Calculated properties

Ru6Hf2C(111) surface [Fm-3m, cubic], 13.7 Å slab
functional: DFT-PBEsol
electronic density of states near the Fermi level (within about 0.2 eV): 1.088 states/eV per atom

RhSc2GeSi(001) surface [C2/m, monoclinic], 8.4 Å slab
functional: vdW-DF3-opt1
electronic density of states near the Fermi level (within about 0.2 eV): 0.532 states/eV per atom

Pd6Ba2BAs [C2/m, monoclinic], neutral palladium-site vacancy, 30-atom supercell
functional: DFT-HSE06
electronic density of states near the Fermi level (within about 0.4 eV): 0.371 states/eV per atom

wurtzite CdTe [P63mc], S substituting for Te, 1 in 18
functional: DFT-PBEsol
substitution energy: -0.33 eV

In2CuNb [P4/mmm, tetragonal]
functional: DFT-r2SCAN
electronic density of states near the Fermi level (within about 0.4 eV): 0.263 states/eV per atom

GeCr2VSeS5 [P1]
functional: DFT-r2SCAN
net magnetic moment μ: 0.76 μB per atom

FeSi-type AlPt, platinum-site silver, substitution level 1/16
functional: DFT-r2SCAN
substitution energy: 1.78 eV

SnHf2Se6 [C2/m, monoclinic]
functional: HSE06+D3
average spacing between neighboring layers: 6.373 angstrom

CoTa2(100) surface [I4/mcm, tetragonal], 12.1 Å slab
functional: DFT-r2SCAN
electron work function: 3.59 eV

Sn4Pt4Ba3 [I-42m, tetragonal], barium-site strontium, substitution level 1/9
functional: DFT-r2SCAN
electronic density of states near the Fermi level (within about 0.4 eV): 0.581 states/eV per atom

ordered CdSe0.75Te0.25 [P-4m2, tetragonal], neutral tellurium-site vacancy, 32-atom supercell, elemental reference states
functional: vdW-DF3-opt1
remark: doubtful: it includes the strain energy of another functional's geometry
E_form: 2.56 eV

TaLa2KO6 [R3, rhombohedral], tantalum-site titanium, substitution level 1/4
functional: DFT-HSE06
calculated largest gap near E_F: 3.720 eV
calculated electronic gap between occupied and empty levels: 1.040 eV
net spin magnetisation per cell: 1 μB
largest atomic spin magnetic moment: 0.332 μB